Simulation summary

At the HSE06 level, F on C's site next to Ge on Si's site in 4H-SiC (space group P63mc) (4H polytype, charge 0, spin 1/2, on the hexagonal site of Si and the quasi-cubic site of C, about C1 symmetry, nucleus: Si with 3 C at 1.83 to 1.85 Å and 1 Si at 2.65 Å, with the most spin) (remark: the isotropic part lacks core polarization) shows a ²⁹Si A-tensor principal component of least magnitude of -62.3 MHz, a ²⁹Si principal hyperfine coupling constant (intermediate in magnitude) of -62.4 MHz and a ²⁹Si A-tensor eigenvalue of greatest magnitude of -224 MHz.

At the HSE06 level, the bismuth–vacancy pair in Si-I (charge -1, spin 1, about C3v symmetry, nucleus: Si with 3 Si at 2.34 Å and 1 Bi at 2.71 Å, 4.51 Å from the atom with the most spin, mean of 3 alike) (remark: the isotropic part lacks core polarization) shows a ²⁹Si A-tensor principal component of least magnitude of -11.0 MHz, a ²⁹Si principal hyperfine coupling constant (intermediate in magnitude) of -11.0 MHz and a ²⁹Si A-tensor eigenvalue of greatest magnitude of -21.2 MHz.

At the HSE06 level, a vacancy on the oxygen sublattice neighboring a silicon dopant on an yttrium site in bixbyite Y2O3 (charge +2, spin 1/2, on the Y site with 6 O at a mean 2.28 Å, about C1 symmetry, nucleus: Si with 4 O at 1.68 to 1.69 Å, part of the defect, 3.74 Å from the atom with the most spin) (remark: the isotropic part lacks core polarization) shows a ²⁹Si A-tensor principal component of least magnitude of 2.51 MHz, a ²⁹Si principal hyperfine coupling constant (intermediate in magnitude) of 3.40 MHz and a ²⁹Si A-tensor eigenvalue of greatest magnitude of 3.45 MHz.

According to HSE06, Os on Si's site in α-quartz SiO2 (space group P3221) (charge -1, spin 3/2, about C2 symmetry, nucleus: Si with 4 O at 1.60 to 1.62 Å, 3.03 Å from the atom with the most spin, mean of 2 alike) (remark: the isotropic part lacks core polarization) has a ²⁹Si A-tensor principal component of least magnitude of -2.84 MHz, a ²⁹Si principal hyperfine coupling constant (intermediate in magnitude) of -3.62 MHz and a ²⁹Si A-tensor eigenvalue of greatest magnitude of -5.46 MHz.